DFT results

* gold(111) (Fm-3m) grown on calcium dialuminate (11-1) (C2/c): r2SCAN+rVV10 shortest nearest-neighbor distance across the interface 2.18 Å
* neodymium(0001) (P63/mmc) grown on beryllium silicon nitride (100) (Pna21): r2SCAN+rVV10 shortest nearest-neighbor distance across the interface 2.38 Å, interface dipole (ID) -0.673 eV
* Pm-3m HoMg(110) on P-3m1 BaMg2Bi2(0001): r2SCAN+rVV10 shortest nearest-neighbor distance across the interface 2.84 Å, interface dipole (ID) 0.595 eV
* I4/mmm In(001) on I-42m Zr3GeO8(001): r2SCAN+rVV10 shortest nearest-neighbor distance across the interface 2.45 Å, interface dipole (ID) -0.231 eV
* gold(111) (Fm-3m) grown on zirconia(100) (P42/nmc), coincidence cell 4: r2SCAN+rVV10 shortest nearest-neighbor distance across the interface 2.43 Å, interface dipole (ID) 1.02 eV
* Ti8Se3(001) (C2/m) grown on Ga2AsP(100) (P-4m2) [zincblende (110)]: r2SCAN+rVV10 shortest nearest-neighbor distance across the interface 2.46 Å, interface dipole (ID) -0.871 eV
* Co2MnGe(110) (Fm-3m) grown on InGaP2(100) (P-4m2) [zincblende (110)]: r2SCAN+rVV10 shortest nearest-neighbor distance across the interface 2.17 Å, interface dipole (ID) 0.278 eV
* niobium diselenide (0001) (P63/mmc) grown on Ag2BaSnS4(001) (I222): r2SCAN+rVV10 shortest nearest-neighbor distance across the interface 2.86 Å, interface dipole (ID) 0.796 eV